DFT results

formula; symmetry; system; theory; remark; result
Ca3LaGe2; Pmc21; -; HSE06; doubtful: it includes the strain energy of another functional's geometry; formation energy -0.63 eV/atom
Fe7GaAl4; P-3m1; (10-10) surface, 7.0 Å film; LDA; doubtful: the cells may differ in a second way, such as a distortion that only some of them made, so their differences needn't come from the stated change; "density of electronic states g(E) within roughly 0.2 eV on either side of the Fermi level 0.870 states/eV per atom; DOS spin polarization near E_F -41.30 %; largest atomic spin magnetic moment 2.478 Bohr magnetons"
Zn8SeTe7; Cm; neutral Zn vacancy (site 2 of 6), 32-atom cell, from the pure elements; SevenNet-0+D3(BJ) (machine-learned potential); -; E_f 1.49 eV
ordered Cd0.5Zn0.5O (100) surface; Pna2_1; thickness t = 14.7 Å; vdW-DF-cx; doubtful: it includes the strain energy of another functional's geometry; surface energy per unit area 1.15 J/m2
RuI3 (ruthenium(III) iodide); P-31m; V_{I}^{×} center, periodic cell with 24 atoms; r2SCAN+rVV10; -; "density of electronic states g(E) within roughly 0.4 eV on either side of the Fermi level 0.820 states/eV per atom; DOS spin polarization near E_F -46.88 %; total magnetization of the cell 4.968 Bohr magnetons; largest atomic spin magnetic moment 0.593 Bohr magnetons"
MgPd3Au3; P63/m; -; PET-OMat-S (machine-learned potential); -; atomic volume 16.7 A^3/atom
Hf3Ti2TaN6 (hafnium titanium tantalum nitride); C2/m; -; PBEsol; -; "density of electronic states g(E) within roughly 0.4 eV on either side of the Fermi level 0.378 states/eV per atom; G_VRH 178.9 GPa; Hill-averaged Young's modulus 446.1 GPa; VRH Poisson's ratio 0.247; isotropic aggregate V_P 6.736 km/s; shear sound speed (polycrystalline) 3.905 km/s"
Sc4BiSe3 (scandium bismuth selenide); Pmmm; V_{Se}^{×} center (site 1 of 2), periodic cell with 32 atoms; PBEsol; -; density of electronic states g(E) within roughly 0.4 eV on either side of the Fermi level 0.593 states/eV per atom
CaAg2SiSe4; I222; -; PBEsol; -; formation energy -0.66 eV/atom
ordered Ba2Mg0.5Zn0.5Bi2; I222; -; PET-OMat-S (machine-learned potential); -; formation energy -0.75 eV/atom
intermetallic CsIn3; F222; Pb_{In} center (6-fold site), substitution level 1/18; TM; doubtful: it includes the strain energy of another functional's geometry; ΔE_sub 0.45 eV
intermetallic Mg5In6Al (001) surface; Immm; thickness t = 13.6 Å; r2SCAN; -; "⟨d_NN⟩ 3.117 Å; film thickness t from the outermost nuclear positions 11.49 Å; smallest interatomic separation 3.081 Å"
intermetallic Pd14CuBi; Amm2; Bi_{Pd}^{×} center (site 7 of 7), periodic cell with 32 atoms; PBEsol; -; density of electronic states g(E) within roughly 0.4 eV on either side of the Fermi level 1.177 states/eV per atom
TaSeS; Cm; -; LDA; -; density of electronic states g(E) within roughly 0.4 eV on either side of the Fermi level 0.500 states/eV per atom
Pt2ZnSi2 (platinum zinc silicide); C2/m; (110) facet, thickness t = 12.4 Å; optB88-vdW; doubtful: it includes the strain energy of another functional's geometry; surface energy per unit area 1.48 J/m2
intermetallic ScHfRhZn; P4mm; -; PET-OMat-S (machine-learned potential); -; "G_VRH 34.62 GPa; Hill-averaged Young's modulus 93.75 GPa; second-order elastic constant C11 133.4 GPa; second-order elastic constant C12 112.1 GPa; second-order elastic constant C13 82.64 GPa; second-order elastic constant C33 143.6 GPa"